Computed values

Within r2SCAN+rVV10, a Si atom (in H5Si2; bonded to 2 H and Si, and to O of the surface) of reacted Si2H6 (split into H5Si2 (on O) and H (on Al)) on bare α-Al2O3(0001) (coverage 0.73 per nm²) (remark: other products may be lower) is found to have a d_min(Si–H) of 1.48 Å, a maximum Si–H bond length of 1.58 Å, a bonded Si–Si distance of 2.35 Å, a length of the Si-O bond to the substrate of 1.68 Å and a height z (z = 0 at the top heavy atom of the adsorbate-free surface) of 1.8 Å. A Si atom (in SiH2; bonded to 2 H, and to 2 Si and Ti of the surface) of reacted SiH2I2 (split into SiH2 (on Si and Ti) and 2 × I (on Ti)) on clean C54 TiSi2(001) surface (at a coverage of 0.64/nm²) was studied in r2SCAN+rVV10 (remark: the thin slab distorts; the surface is metastable, as it has a lower form; other products may be lower), where its d_min(Si–H) equals 1.49 Å, its maximum Si–H bond length equals 1.63 Å, its silicon–silicon bond length to the surface equals 2.31 Å, its length of the Si-Ti bond to the substrate equals 2.66 Å and its height z (z = 0 at the top heavy atom of the adsorbate-free surface) equals 1.8 Å. A Si atom (bonded to 3 H and N) of gaseous (diethylamino)silane (SiH3(NEt2)) (molecule in isolation) was studied in r2SCAN+rVV10, where its d_min(Si–H) equals 1.48 Å, its maximum Si–H bond length equals 1.50 Å and its Si–N bond length equals 1.72 Å. Within r2SCAN+rVV10, a Si atom (in H7NSi3; bonded to 2 H and N, and to 2 W of the surface; Si-N 1.83 Å, Si-surface W 2.51 to 2.70 Å) of reacted trisilylamine (split into H8NSi3 (on W) and H (on W)) on bare W(110) slab (at a coverage of 0.88/nm²) (remark: other products may be lower) is found to have a d_min(Si–H) of 1.49 Å, a maximum Si–H bond length of 1.64 Å and a height z (z = 0 at the top heavy atom of the adsorbate-free surface) of 2.1 Å. A Si atom (in SiH3; bonded to 3 H, and to O of the surface) of reacted SiH4 (split into SiH3 (on Hf and O) and H (on Hf)) on bare monoclinic HfO2(001) (coverage 0.95 per nm²) was studied in r2SCAN+rVV10 (remark: the surface is metastable, as it has a lower form; other products may be lower), where its d_min(Si–H) equals 1.47 Å, its maximum Si–H bond length equals 1.52 Å, its length of the Si-O bond to the substrate equals 1.64 Å and its height z (z = 0 at the top heavy atom of the adsorbate-free surface) equals 1.3 Å.